Si-doped InAlP2 (P-4m2, 3.12% of Al sites substituted, 3.4×10²⁰ cm⁻³), long-range-ordered alloy, regularly spaced neutral dopants, constrained to the pristine r2SCAN cell, no SO coupling by TASK on r2SCAN geometries (remark: the same calculation in HSE06 missed its lab check; the band edge that is followed isn't the host's outermost in this method) → calculated change in the band gap on doping (between the host-like band edges) -0.064 eV
ZnO (P63mc) with P on 6.25% of the Zn sites (2.6×10²¹ cm⁻³), periodic array of neutral dopants, at the undoped r2SCAN lattice, site symmetry m, no spin-orbit coupling by LAK on r2SCAN geometries (remark: the same calculation in HSE06 missed its lab check) → calculated change in the band gap on doping (between the host-like band edges) 0.557 eV
ZnTe (F-43m) with P replacing 1.56% of the Te atoms (2.8×10²⁰ cm⁻³), ordered doping with neutral centers, lattice parameters constrained to undoped r2SCAN+rVV10 values, excluding spin-orbit coupling by TASK on r2SCAN geometries (remark: the same calculation in HSE06 missed its lab check) → calculated change in the band gap on doping (between the host-like band edges) -0.022 eV
GaSb (F-43m) with Te replacing 3.12% of the Sb atoms (5.5×10²⁰ cm⁻³), ordered doping with neutral centers, lattice parameters constrained to undoped r2SCAN+rVV10 values, excluding spin-orbit coupling by TASK on r2SCAN geometries (remark: the same calculation in HSE06 missed its lab check) → calculated change in the band gap on doping (between the host-like band edges) 0.000 eV
InAs (F-43m) with N on 6.25% of the As sites (1.1×10²¹ cm⁻³), periodic array of neutral dopants, at the undoped r2SCAN+rVV10 lattice, no spin-orbit coupling by HSE06 on r2SCAN geometries (remark: this method missed its lab check; the doped cell's gap is inverted; the doped cell is a semimetal) → calculated change in the band gap on doping (between the host-like band edges) -0.448 eV
Se_N-doped cubic BN (F-43m) at 3.12% N-site occupancy (2.7×10^21 cm^-3), neutral dopants on a regular lattice, r2SCAN cell of the dopant-free crystal, SOC off by LAK on r2SCAN geometries (remark: the same calculation in HSE06 missed its lab check) → calculated change in the band gap on doping (between the host-like band edges) -0.432 eV
ZnO (P63mc) at a doping level of 2.6×10²¹ cm⁻³ (6.25% substitution of Zn by Ti), periodic neutral doping, host r2SCAN lattice, single mirror plane at the site, without spin-orbit coupling by TASK on r2SCAN geometries (remark: the same calculation in HSE06 missed its lab check; another form is close in energy, and other methods may prefer it) → calculated change in the band gap on doping (between the host-like band edges) -0.042 eV
GaAlAs2 (P-4m2) with Si on 6.25% of the As sites (1.4×10²¹ cm⁻³), ordered alloy, periodic array of neutral dopants, at the undoped r2SCAN lattice, no spin-orbit coupling by r2SCAN (remark: the same calculation in HSE06 missed its lab check) → calculated change in the band gap on doping (between the host-like band edges) -0.088 eV